Calculated properties

[rev-vdW-DF2] AlF₃ adsorbate on Pt(111): minimum adsorbate–surface Al–Pt distance = 2.54 Å, maximum Al-F bond length within the adsorbate = 1.71 Å